Calculated properties

Task: estimate the DFT (PBEsol) result for the (110) surface of ScHfAg4 (space group P4/mmm) (9.9 Å film).
Answer: density of states within about 0.2 eV of the Fermi energy 0.690 states/eV per atom